1. Ba3GaGe3 in Imm2: DFT (r2SCAN) elastic modulus c44 22.2 GPa, elastic modulus c55 14.1 GPa, elastic modulus c66 37.4 GPa
2. Ni3(AsO4)2 in Cmce: r²SCAN+U elastic modulus c11 239 GPa, elastic modulus c12 92.1 GPa, elastic modulus c13 106 GPa, elastic modulus c22 275 GPa, elastic modulus c23 101 GPa, elastic modulus c33 249 GPa
3. Pd8InTe2 in C2/m: DFT (r2SCAN) elastic modulus c46 -5.9 GPa
4. CaAl12O19 in P63mc: DFT (r2SCAN) elastic modulus c11 417 GPa, elastic modulus c12 185 GPa, elastic modulus c13 102 GPa, elastic modulus c33 275 GPa, elastic modulus c44 107 GPa
5. HfSnS3 in Pnma: r²SCAN+rVV10 elastic modulus c11 41.3 GPa, elastic modulus c12 22.8 GPa, elastic modulus c13 21.2 GPa, elastic modulus c22 117 GPa, elastic modulus c23 14.4 GPa, elastic modulus c33 42.6 GPa
6. Er5Pd2In4 in Pbam: DFT (r2SCAN) elastic modulus c11 122 GPa, elastic modulus c12 48.0 GPa, elastic modulus c13 58.5 GPa, elastic modulus c22 140 GPa, elastic modulus c23 57.5 GPa, elastic modulus c33 99.4 GPa
7. TiMoAuAl in Pmmm: DFT (r2SCAN) elastic modulus c44 106 GPa, elastic modulus c55 107 GPa, elastic modulus c66 64.8 GPa
8. SrLaY2Se4 in P2/m: r²SCAN+rVV10 elastic modulus c44 63.2 GPa, elastic modulus c55 63.0 GPa, elastic modulus c66 43.9 GPa, elastic modulus c15 -26.8 GPa, elastic modulus c25 27.7 GPa, elastic modulus c35 -0.5 GPa
9. TbPtIn in P-62m: DFT (r2SCAN) elastic modulus c11 158 GPa, elastic modulus c12 91.3 GPa, elastic modulus c13 96.0 GPa, elastic modulus c33 121 GPa, elastic modulus c44 50.8 GPa
10. CoCr3(PO4)4 in Pm: r²SCAN+U elastic modulus c46 1.5 GPa
11. Nb2VIr in Ama2: DFT (r2SCAN) elastic modulus c44 157 GPa, elastic modulus c55 89.9 GPa, elastic modulus c66 90.7 GPa
12. RbTiP2O7 in P2_1/c: r²SCAN+U elastic modulus c44 25.4 GPa, elastic modulus c55 31.6 GPa, elastic modulus c66 62.4 GPa, elastic modulus c15 2.1 GPa, elastic modulus c25 6.1 GPa, elastic modulus c35 -0.7 GPa
13. Mg3Ga8 in C2/m: DFT (r2SCAN) elastic modulus c44 16.8 GPa, elastic modulus c55 15.6 GPa, elastic modulus c66 11.7 GPa, elastic modulus c15 1.9 GPa, elastic modulus c25 4.9 GPa, elastic modulus c35 -12.6 GPa
14. TlMo3Se3 in P63/m: DFT (r2SCAN) elastic modulus c11 42.0 GPa, elastic modulus c12 22.7 GPa, elastic modulus c13 19.4 GPa, elastic modulus c33 240 GPa, elastic modulus c44 17.4 GPa
15. YPd7 in Fm-3m: DFT (r2SCAN) elastic modulus c11 189 GPa, elastic modulus c12 142 GPa, elastic modulus c44 76.9 GPa
16. C22H16Cd2N6O8 in P-1: r²SCAN+rVV10 elastic modulus c45 -3.9 GPa, elastic modulus c46 2.6 GPa, elastic modulus c56 -1.6 GPa
17. Ti4PdC2 in Cmcm: DFT (r2SCAN) elastic modulus c11 348 GPa, elastic modulus c12 144 GPa, elastic modulus c13 102 GPa, elastic modulus c22 309 GPa, elastic modulus c23 134 GPa, elastic modulus c33 314 GPa
18. Y2PtIn8 in P4/mmm: DFT (r2SCAN) elastic modulus c11 119 GPa, elastic modulus c12 40.2 GPa, elastic modulus c13 50.0 GPa, elastic modulus c33 112 GPa, elastic modulus c44 27.2 GPa, elastic modulus c66 27.9 GPa
19. BaSr2Ti2O7 in I4/mmm: DFT (r2SCAN) elastic modulus c11 275 GPa, elastic modulus c12 83.3 GPa, elastic modulus c13 93.0 GPa, elastic modulus c33 262 GPa, elastic modulus c44 83.4 GPa, elastic modulus c66 105 GPa
20. NdMnAsO in P4/nmm: DFT (r2SCAN) elastic modulus c11 165 GPa, elastic modulus c12 42.5 GPa, elastic modulus c13 46.7 GPa, elastic modulus c33 102 GPa, elastic modulus c44 33.8 GPa, elastic modulus c66 56.4 GPa
21. Ca2Pd7ZnP3 in I-4m2: DFT (r2SCAN) elastic modulus c11 190 GPa, elastic modulus c12 83.5 GPa, elastic modulus c13 106 GPa, elastic modulus c33 195 GPa, elastic modulus c44 44.9 GPa, elastic modulus c66 34.6 GPa
22. Fe2InSnO6 in P1: r²SCAN+U elastic modulus c24 5.1 GPa, elastic modulus c25 -2.7 GPa, elastic modulus c26 -2.3 GPa, elastic modulus c34 2.4 GPa, elastic modulus c35 -3.7 GPa, elastic modulus c36 -1.6 GPa
23. HoCoSn in Pnma: DFT (r2SCAN) elastic modulus c11 131 GPa, elastic modulus c12 44.4 GPa, elastic modulus c13 51.0 GPa, elastic modulus c22 173 GPa, elastic modulus c23 56.0 GPa, elastic modulus c33 116 GPa
24. Al(SO4)(OH) in C2/c: DFT (r2SCAN) elastic modulus c11 228 GPa, elastic modulus c12 53.7 GPa, elastic modulus c13 80.1 GPa, elastic modulus c22 112 GPa, elastic modulus c23 28.9 GPa, elastic modulus c33 216 GPa
25. C10H12Cl2CuN4O2 in P-1: r²SCAN+rVV10 elastic modulus c24 0.5 GPa, elastic modulus c25 0.4 GPa, elastic modulus c26 1.7 GPa, elastic modulus c34 -10.4 GPa, elastic modulus c35 0.8 GPa, elastic modulus c36 0.4 GPa
26. Ca2Co in C2/m: r²SCAN+rVV10 elastic modulus c11 46.4 GPa, elastic modulus c12 9.4 GPa, elastic modulus c13 16.7 GPa, elastic modulus c22 54.6 GPa, elastic modulus c23 8.1 GPa, elastic modulus c33 26.4 GPa
27. CuCr3O8 in C2/m: r²SCAN+U elastic modulus c11 129 GPa, elastic modulus c12 63.8 GPa, elastic modulus c13 27.8 GPa, elastic modulus c22 230 GPa, elastic modulus c23 58.6 GPa, elastic modulus c33 86.7 GPa
28. C15H15Cl5Cu5N3S3 in Cm: r²SCAN+rVV10 elastic modulus c46 -8.1 GPa
29. Zn2Mo3O8 in P6_3mc: r²SCAN+U elastic modulus c11 360 GPa, elastic modulus c12 147 GPa, elastic modulus c13 121 GPa, elastic modulus c33 253 GPa, elastic modulus c44 49.3 GPa
30. ZrTiPd2Sn2 in Pm: DFT (r2SCAN) elastic modulus c11 210 GPa, elastic modulus c12 78.9 GPa, elastic modulus c13 99.2 GPa, elastic modulus c22 211 GPa, elastic modulus c23 98.5 GPa, elastic modulus c33 191 GPa
31. Y6P2Te3S in C2/m: r²SCAN+rVV10 elastic modulus c11 179 GPa, elastic modulus c12 24.4 GPa, elastic modulus c13 35.4 GPa, elastic modulus c22 145 GPa, elastic modulus c23 67.6 GPa, elastic modulus c33 135 GPa
32. NbSbO4 in Pnna: DFT (r2SCAN) elastic modulus c44 50.5 GPa, elastic modulus c55 11.5 GPa, elastic modulus c66 16.8 GPa